Simulation summary

According to DFT (PBEsol), RuRhZnSn [F4̄3m, #216] has a lowest q = 0 optical phonon frequency ν_opt (minus sign if imaginary) of 171.4 cm-1.

At the MACE-MPA-0+D3(BJ) (machine-learned potential) level, MgHgZn₂O₄ [P3m1, #156] (remark: without LO-TO splitting) shows a top zone-centre optical mode of 564 cm-1.